Calculated properties

Compound  Case  Theory  Mean density of states in a window of roughly ±0.2 eV centred on EF [states/eV per atom]
V2IrC  (11-20) film, about 7 Å thick (on the ordered crystal's own axes), with Cu for the outermost Ir  hybrid DFT (HSE06)  0.404